When monoclinic (P21/c) ZrO$_2$ with Si on 6.25% of the cation sites, the dopants successively filling adjacent cation planes perpendicular to the polar phase's b axis (stress-free, Zr30Si2O64 cell) is calculated with PBEsol (remark: not checked against measurements; the monoclinic phase is strongly distorted), the minimum pseudocubic lattice parameter is 5.109 Å, the length of the middle pseudocubic axis is 5.145 Å and the longest edge of the pseudocubic cell is 5.337 Å.

When a free-standing (001) film of 6 cation layers cut from polar orthorhombic (Pca21) Hf0.5Zr0.5O2 (polar axis c, Hf and Zr in alternate planes, bare, faces named by its polarization as cut) is calculated with r2SCAN+rVV10 (remark: not checked against measurements; the film left that phase as it relaxed, and what it became depends on the search), the slab energy in excess of the bulk crystal divided by the total area of both surfaces is 1.912 J/m^2, the energy with respect to the bulk monoclinic (P21/c) phase is 565.4 meV per cation and the vacuum level of the positively polarized surface relative to the negatively polarized surface is -0.06 eV.

We ran detailed balance with unit sticking on rev-vdW-DF2 on Co(0001) with adsorbed CHCCHCO (remark: this method missed its lab check on binding energies) and found that its desorption rate constant at 200 °C, log10(k/s⁻¹) is -22.0, its desorption rate constant at 300 °C, log10(k/s⁻¹) is -14.7 and its desorption rate constant at 400 °C, log10(k/s⁻¹) is -9.6.

We ran transition-state theory on r2SCAN+rVV10 (no better than guessing on published processes) on the initial uptake of tetrakis(dimethylamido)hafnium after the inhibitor bis(dimethylamino)dimethylsilane (100 Pa; a layer with a one-molecule gap in each cell wherever it stays) on uncovered TiN(100) compared with amorphous HfO$_2$ having an OH density of 6.7 nm⁻² (precursor at 10 Pa) (remark: this method missed its lab check on sticking probabilities; first steps on ideal surfaces, not a film's selectivity; one patch of a glass that a learned potential made; this approach missed its lab check on selectivity; uptake on HfO2 may be too high; uptake on TiN(100) may be too high) and found that its lg of the uptake rate on TiN(100) relative to that on HfO$_2$, at 150 °C is 0.0, its lg of the uptake rate on TiN(100) relative to that on HfO$_2$, at 250 °C is 0.0 and its lg of the uptake rate on TiN(100) relative to that on HfO$_2$, at 350 °C is 0.0.

When the gas-phase reaction CO → C + O is calculated with ωB97M-V//PBE0-D3(BJ) in PySCF (remark: not checked against measurements), the 298 K enthalpy of reaction is 1078.3 kJ mol⁻¹.

When lanthanum-doped Hf$_{0.5}$Zr$_{0.5}$O$_2$ in the polar Pca2_1 phase, La on 6.25% of cation sites with compensating V_O on 1.56% of O sites ((111) film at -3% biaxial strain, one quasi-random Hf15Zr15La2O63 cell, uniform polarization reversal through the tetragonal structure) is calculated with HSE06 on r2SCAN+rVV10 geometries (remark: not checked against measurements; the tetragonal structure is distorted; the reversed state isn't stable), the E$_b$ to reach the tetragonal phase is 6.2 meV per formula unit.

We ran harmonic transition-state theory on r2SCAN+rVV10//rev-vdW-DF2 on CH$_2$C(O)CHC(CH$_2$)O* → CH$_2$C(CH)O* + CH$_2$CO* on Ni(111) (remark: the same calculation in rev-vdW-DF2 missed its lab check on barriers) and found that its decadic logarithm of the forward rate coefficient in s⁻¹ at 200 °C is 1.2, its decadic logarithm of the forward rate coefficient in s⁻¹ at 300 °C is 3.4, its decadic logarithm of the forward rate coefficient in s⁻¹ at 400 °C is 5.0 and its log10(k$_{rev}$/s⁻¹) at 300 °C, per site at unit coverages is 10.7.

We ran HSE06 on r2SCAN geometries on a Ga atom (bonded to 5 O at 1.85 to 2.08 Å) in a-InGaO (In:Ga = 1:5) (defect-free, quenched sample 2) (remark: such values missed their lab check; a learned potential made the glass) and found that its C_Q(⁷¹Ga) is -12.9 MHz.